Computed values

Compound	Symmetry	Functional	Largest atomic magnetic moment [μ_B]	Magnetisation μ0M [T]	Energy of the lowest non-ferromagnetic order relative to the ferromagnetic state [meV per magnetic atom]
I1 Na1 Ni2 O6	R-3	r²SCAN+U	1.68	0.00	-6
Ag2 Co1 Cu1 O4	P2/m	r²SCAN+U	0.94	0.00	-36